According to r²SCAN+U, Ba1 F7 Mo1 (P2$_{1}$/m) has a gap slope with pressure of 1.1 meV/GPa, a calculated gap slope with log volume of -0.05 eV, a calculated least direct gap slope with log volume of 0.01 eV, a log moment slope with log volume of 0.04 and a hydrostatic bulk modulus of 45.5 GPa.